- Na3SeF [Pm-3m]: r2SCAN net spin moment 0.00 μB per atom
- Sc4Nb4F27 [I4/mmm]: r2SCAN formation energy per atom -3.66 eV atom⁻¹
- RhW [Pnma]: r2SCAN computed bandgap energy 0.00 eV; vs lab value: RhW (phase not stated): band gap = 0 eV (a metal, no gap)
- Co2MnB(011) surface [Pnma]: r2SCAN E_surf 2.63 J m-2
- BeAgLiGeS4 [Pc], point defect Ga(Ge): r2SCAN, against HSE06's band edges dopant acceptor ionization energy EA − EV 0.50 eV, ionisation energy of the defect's deepest level with respect to the closer band edge 0.50 eV
- Cu55Au4Si7 [P-1]: r2SCAN formation energy per atom -0.02 eV atom⁻¹
- Ga2LiPN4(110) surface [I-4]: r2SCAN E_surf 2.02 J m-2
- Ni3Pt2Ga10 [R-3m], (0001) surface, no spin: r2SCAN E_vac − EF 4.36 eV
- Si24O47 [P2]: r2SCAN+rVV10 mean atomic volume 14.2 Å³ per atom
- CoZnSe2 [I-42d]: r2SCAN+rVV10 ρ_calc 5.40 g cm⁻³, energy above the lowest-energy combination of other phases 23 meV per atom, cohesive energy Ec 3.56 eV atom⁻¹
- GaSc2Te(010) surface [Cmcm]: RPBE RPBE molecular adsorption energy of H2O -0.18 eV
- GaZnCdAsS2 [P3m1]: HSE06 computed bandgap energy 1.58 eV